Calculated properties

When Pb2CdO2I2 (C2/m, monoclinic) is calculated with rVV10, the bulk modulus is 34 GPa.

We ran PBEsol on a (11-20)-oriented surface of Sc-Zr-Cu-Ga compound ScZrCu4Ga2 (P-6m2, hexagonal) (thickness t = 10.4 Å) and found that its density of states within about 0.2 eV of the Fermi level is 0.652 states/eV per atom.